DFT results

## Co3Mn4Ni [Im-3m]
AM05 results
remark: doubtful: it includes the strain energy of another functional's geometry
NiMn–CoMn mixing energy (Pm-3m endmembers as reference): 9.195 meV atom⁻¹